Calculated properties

crystal, space group, functional, computed band gap [eV]
Na2Zn2O3, P21/c, HSE, 2.70
Li5YS4, P2/m, HSE, 3.48